Compound	Symmetry	Functional	Result
Au₂SrRbSb₂	P6̄m2	DFT (r2SCAN)	resistivity at 300 K of a square wire 8 nm wide in r2SCAN 33.1 μΩ cm
TlTh₂	I4/mcm	DFT (r2SCAN)	density 11.84 g/cm³; energy above competing phases 3 meV/atom; cohesive energy 4.82 eV/atom; states at Fermi level 0.84 per eV per atom